| Crystal | Space group | System | Method | Remark | Result |
|---|---|---|---|---|---|
| gaseous Ge(allyl)2 | - | name: bis(allyl)germanium | binary-encounter-Bethe (BEB) theory on G0W0 levels//ωB97X-D3(BJ) | not checked against measurements | total EI cross section (70 eV) 20.6 Å²; total EI cross section (100 eV) 19.6 Å²; total EI cross section (200 eV) 15.0 Å²; total EI cross section (500 eV) 8.58 Å²; total EI cross section (1000 eV) 5.15 Å² |
| cobalt | P6$_{3}$/mmc | (0001) cleavage through a layer of substitutional Cr on Co sites, 4.78 Cr per nm² or 1 per 4 primitive cells of the plane, neutral cell, cut between atomic planes 1.98 Å apart | PBEsol | not checked against measurements | relaxed work of separation W$_{sep}$ (both surfaces combined) 5.25 J/m² |
| Re_5/β-Si$_{3}$N$_{4}$(0001) (bare surface) | - | lowest form found, unreacted with the surface | rev-vdW-DF2 | the same calculation in r2SCAN+rVV10 missed its lab check; the surface is metastable, as it has a lower form; the flat form isn't level | cluster binding energy per atom vs. separated adatoms on the surface (positive = bound) 0.65 eV; E$_{detach}$ (one atom to an isolated adatom) -0.13 eV; formation energy per atom relative to the bulk metal 1.74 eV; E$_{b}$/n relative to isolated gas-phase atoms (positive = bound) 6.34 eV |
| wurtzite AlN | P63mc | Ge on Al's site next to a vacancy of Al, charge +1, spin 3/2, about Cs symmetry, nucleus: Ge with 4 N at 1.81 to 1.89 Å, part of the defect, 3.75 Å from the atom with the most spin | DD-PBE0 on HSE06 geometries | - | germanium-73 quadrupole coupling constant (QCC) 26.2 MHz; Voronoi spin population of the atom -0.001 electrons |
| 4H-silicon carbide | - | Be–Cl defect pair (Be$_\text{Si}$–Cl$_\text{C}$), in its lowest form at each charge | DD-r2SCAN | not checked against measurements | relaxation volume for q = +1, E$_{F}$ at the VBM 6.9 Å³; V$_{rel}$ (q = +1, E$_{F}$ = CBM) 7.3 Å³; slope of defect formation energy vs. (001) biaxial tensile strain, charge state +1, Fermi level at VBM -221 meV/%; strain derivative of the defect formation energy for uniaxial stress along [100] (tensile strain positive), charge state +1, E$_{F}$ at the VBM, minimum over defect orientations -93 meV/%; max ∂E$_{form}$/∂ε for [100] uniaxial stress, tension positive, maximum taken over orientations, charge state q = +1, ε$_{F}$ = VBM -86 meV/% |
| reaction MoCp2* → Mo(cyclo[CCHCHCHCH])(Cp)* + H* on Si-terminated hexagonal MoSi2(10-11) | - | - | harmonic transition-state theory on rev-vdW-DF2 | this method missed its lab check on barriers; the surface itself rearranges; a lower path, on which other bonds change too, may exist; a much lower path may exist | log10 k$_{f}$(200 °C) in s⁻¹ -1.1; log10 k$_{f}$(300 °C) in s⁻¹ 1.7; log10 k$_{f}$(400 °C) in s⁻¹ 3.6 |
| hexagonal lanthanum oxide | P$\bar{3}$m1 | Fe incorporated on the La sublattice (Fe$_\text{La}$), net spin 4 μB at charge -1 and 3 μB at charge -2 | HSE06 | it has rearranged away from the named sites; such energies were too low in their lab check | vertical optical transition energy for electron ionization at q = -2 2.52 eV |
| α-cristobalite SiO$_{2}$(101) surface with 4.9 single silanols/nm² | - | etch step (*NH)SiF3 + H2O(g) → *NH2 + SiF3(OH)(g) (H2O breaking the last Si-N back bond), 1.63 nm² cell | HSE06-D3(BJ)//r2SCAN+rVV10 with a CCSD(T) cluster correction | not checked against measurements; the reference surface relaxed to a lower form | adsorption energy ΔE$_{ads}$ of the unreacted species (more negative = more strongly bound) -0.66 eV; ΔE$_{rxn}$ with reactants and products at infinite separation 0.02 eV; adsorbed product complex energy with respect to the isolated reactants -0.92 eV |